Simulation summary

[binary-encounter-Bethe (BEB) theory on Hartree-Fock orbitals with an ωB97M-V threshold] gaseous GaH2(OtBu), name: (tert-butoxo)dihydridogallium (remark: not checked against measurements): maximum of the total ionization cross section σ_ion(E) for electron collisions = 15.5 Å², electron energy at the ionization cross section maximum = 79 eV
[binary-encounter-Bethe (BEB) theory on Hartree-Fock orbitals with an ωB97M-V threshold] gaseous MgS, name: magnesium monosulfide (remark: not checked against measurements): maximum of the total ionization cross section σ_ion(E) for electron collisions = 10.3 Å², electron energy at the ionization cross section maximum = 42 eV
[binary-encounter-Bethe (BEB) theory on Hartree-Fock orbitals with an ωB97M-V threshold] gaseous Ti(OtBu)3, name: tris(tert-butoxo)titanium (remark: not checked against measurements; Hartree-Fock's electronic state may differ from DFT's): maximum of the total ionization cross section σ_ion(E) for electron collisions = 38.6 Å², electron energy at the ionization cross section maximum = 80 eV
[binary-encounter-Bethe (BEB) theory on Hartree-Fock orbitals with an ωB97M-V threshold] gaseous NiCpH, name: (cyclopentadienyl)hydridonickel (remark: not checked against measurements; its ionization threshold is unsure; Hartree-Fock's electronic state may differ from DFT's): maximum of the total ionization cross section σ_ion(E) for electron collisions = 13.4 Å², electron energy at the ionization cross section maximum = 78 eV
[binary-encounter-Bethe (BEB) theory on Hartree-Fock orbitals with an ωB97M-V threshold] gaseous GeH3(OtBu), name: (tert-butoxy)germane (remark: not checked against measurements): maximum of the total ionization cross section σ_ion(E) for electron collisions = 16.1 Å², electron energy at the ionization cross section maximum = 76 eV
[binary-encounter-Bethe (BEB) theory on Hartree-Fock orbitals with an ωB97M-V threshold] gaseous MoMeCl4, name: tetrachloro(methyl)molybdenum (remark: not checked against measurements; Hartree-Fock's electronic state may differ from DFT's): maximum of the total ionization cross section σ_ion(E) for electron collisions = 18.7 Å², electron energy at the ionization cross section maximum = 74 eV
[binary-encounter-Bethe (BEB) theory on Hartree-Fock orbitals with an ωB97M-V threshold] gaseous MoCl4Br, name: bromotetrachloromolybdenum (remark: not checked against measurements; its ionization threshold is unsure; Hartree-Fock's electronic state may differ from DFT's): maximum of the total ionization cross section σ_ion(E) for electron collisions = 19.2 Å², electron energy at the ionization cross section maximum = 72 eV
[binary-encounter-Bethe (BEB) theory on Hartree-Fock orbitals with an ωB97M-V threshold] gaseous BMe2(SiCl3), name: dimethyl(trichlorosilyl)borane (remark: not checked against measurements): maximum of the total ionization cross section σ_ion(E) for electron collisions = 19.1 Å², electron energy at the ionization cross section maximum = 72 eV
[binary-encounter-Bethe (BEB) theory on Hartree-Fock orbitals with an ωB97M-V threshold] gaseous NiF(dmamp), name: (1-dimethylamino-2-methyl-2-propoxo)fluoronickel (remark: not checked against measurements; its ionization threshold is unsure; Hartree-Fock's electronic state may differ from DFT's): maximum of the total ionization cross section σ_ion(E) for electron collisions = 21.1 Å², electron energy at the ionization cross section maximum = 91 eV
[binary-encounter-Bethe (BEB) theory on Hartree-Fock orbitals with an ωB97M-V threshold] gaseous GaCl3(SMe2), name: trichloro(dimethyl sulfide)gallium (remark: not checked against measurements): maximum of the total ionization cross section σ_ion(E) for electron collisions = 20.2 Å², electron energy at the ionization cross section maximum = 73 eV
[binary-encounter-Bethe (BEB) theory on Hartree-Fock orbitals with an ωB97M-V threshold] gaseous CH3F, name: fluoromethane: maximum of the total ionization cross section σ_ion(E) for electron collisions = 3.94 Å²
[binary-encounter-Bethe (BEB) theory on Hartree-Fock orbitals with an ωB97M-V threshold] gaseous BCl3(SMe2), name: trichloro(dimethyl sulfide)boron (remark: not checked against measurements): maximum of the total ionization cross section σ_ion(E) for electron collisions = 20.0 Å², electron energy at the ionization cross section maximum = 71 eV
[binary-encounter-Bethe (BEB) theory on Hartree-Fock orbitals with an ωB97M-V threshold] gaseous Mo(OH)2, name: dihydroxomolybdenum (remark: not checked against measurements; Hartree-Fock's electronic state may differ from DFT's): maximum of the total ionization cross section σ_ion(E) for electron collisions = 8.54 Å², electron energy at the ionization cross section maximum = 84 eV
[binary-encounter-Bethe (BEB) theory on Hartree-Fock orbitals with an ωB97M-V threshold] gaseous Au(CO), name: carbonylgold (remark: not checked against measurements; Hartree-Fock's electronic state may differ from DFT's): maximum of the total ionization cross section σ_ion(E) for electron collisions = 8.38 Å², electron energy at the ionization cross section maximum = 82 eV
[binary-encounter-Bethe (BEB) theory on Hartree-Fock orbitals with an ωB97M-V threshold] gaseous IrCp(CO)(NH3), name: ammine(carbonyl)(cyclopentadienyl)iridium (remark: not checked against measurements; Hartree-Fock's electronic state may differ from DFT's): maximum of the total ionization cross section σ_ion(E) for electron collisions = 23.6 Å², electron energy at the ionization cross section maximum = 75 eV
[binary-encounter-Bethe (BEB) theory on Hartree-Fock orbitals with an ωB97M-V threshold] gaseous SO3, name: sulfur trioxide (remark: not checked against measurements): maximum of the total ionization cross section σ_ion(E) for electron collisions = 5.69 Å², electron energy at the ionization cross section maximum = 105 eV
[binary-encounter-Bethe (BEB) theory on Hartree-Fock orbitals with an ωB97M-V threshold] gaseous BiBr, name: bismuth monobromide (remark: not checked against measurements): maximum of the total ionization cross section σ_ion(E) for electron collisions = 9.58 Å², electron energy at the ionization cross section maximum = 52 eV
[binary-encounter-Bethe (BEB) theory on Hartree-Fock orbitals with an ωB97M-V threshold] gaseous RuBr2(CO)3, name: dibromotricarbonylruthenium (remark: not checked against measurements; Hartree-Fock's electronic state may differ from DFT's): maximum of the total ionization cross section σ_ion(E) for electron collisions = 19.4 Å², electron energy at the ionization cross section maximum = 77 eV
[binary-encounter-Bethe (BEB) theory on Hartree-Fock orbitals with an ωB97M-V threshold] gaseous Al(C5Me5)Me2, name: dimethyl(pentamethylcyclopentadienyl)aluminium (remark: not checked against measurements): maximum of the total ionization cross section σ_ion(E) for electron collisions = 32.6 Å², electron energy at the ionization cross section maximum = 72 eV
[binary-encounter-Bethe (BEB) theory on Hartree-Fock orbitals with an ωB97M-V threshold] gaseous HfMeCl2, name: dichloro(methyl)hafnium (remark: not checked against measurements; Hartree-Fock's electronic state may differ from DFT's): maximum of the total ionization cross section σ_ion(E) for electron collisions = 13.4 Å², electron energy at the ionization cross section maximum = 69 eV
[binary-encounter-Bethe (BEB) theory on Hartree-Fock orbitals with an ωB97M-V threshold] gaseous PBr3, name: phosphorus tribromide (remark: not checked against measurements): maximum of the total ionization cross section σ_ion(E) for electron collisions = 14.7 Å², electron energy at the ionization cross section maximum = 62 eV
[binary-encounter-Bethe (BEB) theory on Hartree-Fock orbitals with an ωB97M-V threshold] gaseous WCpH2, name: (cyclopentadienyl)dihydridotungsten (remark: not checked against measurements; Hartree-Fock's electronic state may differ from DFT's; a ground state's spin is unsure): maximum of the total ionization cross section σ_ion(E) for electron collisions = 16.5 Å², electron energy at the ionization cross section maximum = 70 eV
[binary-encounter-Bethe (BEB) theory on Hartree-Fock orbitals with an ωB97M-V threshold] gaseous CoBr, name: cobalt monobromide (remark: not checked against measurements; its ionization threshold is unsure; Hartree-Fock's electronic state may differ from DFT's): maximum of the total ionization cross section σ_ion(E) for electron collisions = 7.52 Å², electron energy at the ionization cross section maximum = 62 eV
[binary-encounter-Bethe (BEB) theory on Hartree-Fock orbitals with an ωB97M-V threshold] gaseous Co(MeCp)(CO), name: carbonyl(methylcyclopentadienyl)cobalt (remark: not checked against measurements; Hartree-Fock's electronic state may differ from DFT's): maximum of the total ionization cross section σ_ion(E) for electron collisions = 17.8 Å², electron energy at the ionization cross section maximum = 84 eV
[binary-encounter-Bethe (BEB) theory on Hartree-Fock orbitals with an ωB97M-V threshold] gaseous InCl2(NHtBu), name: (tert-butylamido)dichloroindium (remark: not checked against measurements): maximum of the total ionization cross section σ_ion(E) for electron collisions = 21.9 Å², electron energy at the ionization cross section maximum = 76 eV
[binary-encounter-Bethe (BEB) theory on Hartree-Fock orbitals with an ωB97M-V threshold] gaseous SbCl2(SH), name: dichloro(sulfanyl)antimony (remark: not checked against measurements): maximum of the total ionization cross section σ_ion(E) for electron collisions = 14.0 Å², electron energy at the ionization cross section maximum = 64 eV
[binary-encounter-Bethe (BEB) theory on Hartree-Fock orbitals with an ωB97M-V threshold] gaseous In(vinyl), name: vinylindium (remark: not checked against measurements): maximum of the total ionization cross section σ_ion(E) for electron collisions = 9.69 Å², electron energy at the ionization cross section maximum = 67 eV
[binary-encounter-Bethe (BEB) theory on Hartree-Fock orbitals with an ωB97M-V threshold] gaseous Al(NMe2)3, name: tris(dimethylamido)aluminium (remark: not checked against measurements): maximum of the total ionization cross section σ_ion(E) for electron collisions = 26.4 Å², electron energy at the ionization cross section maximum = 74 eV
[binary-encounter-Bethe (BEB) theory on Hartree-Fock orbitals with an ωB97M-V threshold] gaseous Mn(iPr-amd), name: (N,N'-diisopropylacetamidinato)manganese (remark: not checked against measurements; Hartree-Fock's electronic state may differ from DFT's): maximum of the total ionization cross section σ_ion(E) for electron collisions = 27.4 Å², electron energy at the ionization cross section maximum = 76 eV
[binary-encounter-Bethe (BEB) theory on Hartree-Fock orbitals with an ωB97M-V threshold] gaseous GeH2, name: germylene: maximum of the total ionization cross section σ_ion(E) for electron collisions = 5.04 Å²
[binary-encounter-Bethe (BEB) theory on Hartree-Fock orbitals with an ωB97M-V threshold] gaseous MoCpH2, name: (cyclopentadienyl)dihydridomolybdenum (remark: not checked against measurements; Hartree-Fock's electronic state may differ from DFT's): maximum of the total ionization cross section σ_ion(E) for electron collisions = 16.2 Å², electron energy at the ionization cross section maximum = 72 eV
[binary-encounter-Bethe (BEB) theory on Hartree-Fock orbitals with an ωB97M-V threshold] gaseous YOBr, name: bromooxoyttrium (remark: not checked against measurements; Hartree-Fock's electronic state may differ from DFT's): maximum of the total ionization cross section σ_ion(E) for electron collisions = 10.5 Å², electron energy at the ionization cross section maximum = 69 eV